Simulation summary

Within r²SCAN, SnGeSi2O8 [Imm2] is found to have a formation energy of -2.29 eV per atom.
TiSn3Se8 [R-3m, no. 166] was studied in GGA-PBEsol, where its formation energy equals -0.49 eV per atom.
GeSn5 [P3m1] was studied in PET-OMat-S (machine-learned potential), where its formation energy equals 0.03 eV per atom.
KLiTaNbO6 [R3] was studied in GGA-PBE, where its formation energy equals -2.59 eV per atom.
TaNbCo6 [P4/mmm, no. 123] was studied in LDA, where its formation energy equals -0.31 eV per atom.
Measurements on ZnSe (α, F-43m) find a formation enthalpy of -170.5 kJ/mol (298.15 K, third-law evaluation, transpiration vapour pressure). Within LDA, ZnSe [P63/mmc] (remark: doubtful: it includes the strain energy of another functional's geometry) is found to have a formation energy of -0.38 eV per atom.
Within GGA-PBE, Sr2ZrTiO6 [Amm2, no. 38] (remark: doubtful: it includes the strain energy of another functional's geometry) is found to have a formation energy of -3.18 eV per atom.
GeFe4O7 [P3, no. 143] was studied in PBE+U, where its formation energy equals -1.69 eV per atom.
Within GGA-PBE, CuNi6Al [P4/mmm, no. 123] is found to have a formation energy of -0.19 eV per atom.
ThZn2 [P6/mmm, no. 191] was studied in rVV10, where its formation energy equals -0.30 eV per atom.
Within PET-OMat-S (machine-learned potential), PtCo2Al6 [Immm, no. 71] is found to have a formation energy of -0.50 eV per atom.
Within GGA-PBE, VNbO4 [Pc, no. 7] (remark: doubtful: it includes the strain energy of another functional's geometry) is found to have a formation energy of -2.49 eV per atom.